DFT results

Li<sub>2</sub>Fe<sub>2</sub>PAs (P4mm); DFT (PBE) (remark: doubtful: it includes the strain energy of another functional's geometry); enthalpy of formation -0.49 eV atom⁻¹
InGaSe<sub>2</sub>Te (Cm); optB88-vdW; enthalpy of formation -0.39 eV atom⁻¹
PbCd<sub>3</sub>S<sub>2</sub>Se<sub>2</sub> (Cm); DFT (PBEsol); enthalpy of formation -0.47 eV atom⁻¹
Mo<sub>3</sub>CrN<sub>4</sub> (P-6m2), P3m1 order with 6% unlike pairs; PET-OMat-S (machine-learned potential); enthalpy of formation -0.50 eV atom⁻¹
rutile TiO2 (P42/mnm); DFT (PBEsol) (remark: doubtful: it includes the strain energy of another functional's geometry); enthalpy of formation -3.08 eV atom⁻¹ [experiment: formation enthalpy -945 kJ/mol, or -3.26 eV/atom (rutile, 298 K)]
Sn2SiGe3N8 (Cm); PET-OMAD-S (machine-learned potential); enthalpy of formation -0.18 eV atom⁻¹
K2TaBiO6 (P4/mmm); DFT (r2SCAN); enthalpy of formation -2.05 eV atom⁻¹
HfTaNb<sub>2</sub>N<sub>4</sub> (P3m1); AM05 (remark: doubtful: it includes the strain energy of another functional's geometry); enthalpy of formation -1.36 eV atom⁻¹
Si7C6Ge (Cm); DFT (r2SCAN); enthalpy of formation 0.46 eV atom⁻¹
Zn<sub>3</sub>SeTe<sub>2</sub> (Immm); PET-OMat-S (machine-learned potential); enthalpy of formation -0.24 eV atom⁻¹
Nb<sub>2</sub>WMoSe<sub>8</sub> (Pmm2); DFT (r2SCAN) (remark: doubtful: it includes the strain energy of another functional's geometry); enthalpy of formation -0.81 eV atom⁻¹
ZrNbCSi (R3m); DFT (PBEsol) (remark: doubtful: it includes the strain energy of another functional's geometry); enthalpy of formation -0.63 eV atom⁻¹
MnHg<sub>2</sub>S<sub>3</sub> (I-4m2); r2SCAN+rVV10 (remark: doubtful: it includes the strain energy of another functional's geometry); enthalpy of formation -0.55 eV atom⁻¹
Ti<sub>3</sub>NbNi<sub>2</sub>Al<sub>6</sub> (P2/m); DFT (PBEsol); enthalpy of formation -0.45 eV atom⁻¹
WN (Fm-3m); PET-OMAD-S (machine-learned potential); enthalpy of formation 0.11 eV atom⁻¹ [experiment: WN (δ, WC-type, P-6m2): formation enthalpy -24.5 kJ/mol (298 K)]
Li<sub>2</sub>NbO<sub>2</sub> (C2/m); rSCAN (remark: doubtful: it includes the strain energy of another functional's geometry); enthalpy of formation -1.90 eV atom⁻¹
MgCdPb<sub>2</sub>O<sub>4</sub> (Pm); DFT (r2SCAN); enthalpy of formation -1.57 eV atom⁻¹
Ag<sub>2</sub>InGaSe<sub>4</sub> (Ama2); PBE+D3(BJ) (remark: doubtful: it includes the strain energy of another functional's geometry); enthalpy of formation -0.30 eV atom⁻¹
Sn2SSe (R-3m); DFT (PBEsol); enthalpy of formation -0.45 eV atom⁻¹
Mg<sub>4</sub>PTe<sub>2</sub>Br (Pmm2); PET-MAD-S 1.6 (machine-learned potential); enthalpy of formation -1.02 eV atom⁻¹
SnGeSi4N8 (Pm); DFT (PBEsol) (remark: doubtful: it includes the strain energy of another functional's geometry); enthalpy of formation -0.77 eV atom⁻¹
CaHfNi2C2 (P-4m2); DFT (PBE); enthalpy of formation -0.32 eV atom⁻¹
NaBiO<sub>3</sub> (sodium bismuthate) (C2/m); DFT (LDA); enthalpy of formation -1.19 eV atom⁻¹
Ag<sub>3</sub>In<sub>3</sub>BiSb (Pm); LAK (remark: doubtful: it includes the strain energy of another functional's geometry); enthalpy of formation 0.13 eV atom⁻¹